Simulation summary

marcasite FeS2 (+0.8% uniaxial strain parallel to [001]) was studied in PBE (remark: doubtful), where its hole eff. mass (directional harmonic avg.) equals 0.942 m_e.
SnZrHfSiO8 (Pmmm) (under +4.5% shear between [010] and [100]) was studied in SevenNet-0 (machine-learned potential), where its strain-induced change in total energy equals 9.120 meV atom⁻¹ and its shear stress equals 5.560 GPa.
Within PBE, ZrHfO4 (P2_1/m) (-1.2% equibiaxial strain in (010)) is found to have a strain-induced change in total energy of 2.949 meV atom⁻¹ and a mean in-plane stress (negative in compression) of -3.395 GPa.
Within SevenNet-0 (machine-learned potential), AlInMgO4 (R3m) (uniaxially strained by +2% along [1-100], zero transverse strain) (remark: without LO-TO splitting) is found to have a highest phonon wavenumber at q = 0 (without LO–TO splitting) of 657 cm⁻¹.
Within PBE, a sheet of CdBiSbTe4 is found to have an E_vac − E_VBM of 4.9 eV.
Within PBEsol, PbSi7C8 (R3m) (+1% equibiaxial strain in (0001)) is found to have an a of 3.182 Å, a c-axis length of 62.22 Å, a volumetric mass density of 4.564 g/cc, a mean distance to the closest neighbouring atom of 1.898 Å, a shortest Pb–X distance (X in the first shell) of 2.118 Å and a d_max from Pb to its first coordination shell of 2.286 Å.
Within MS2, Ga4Mn (Im-3m) (remark: doubtful) is found to have a mean density of states in a window of roughly ±0.4 eV centred on EF of 0.241 states/eV per atom.
Within PBEsol, Al3GaN4 (Cc) is found to have a volumetric mass density of 4.014 g/cc, a mean distance to the closest neighbouring atom of 1.896 Å, an a of 6.257 Å, a cell parameter along the b axis of 10.84 Å, a c-axis length of 5.933 Å and an angle between the a and c axes of the conventional cell of 121.8 deg.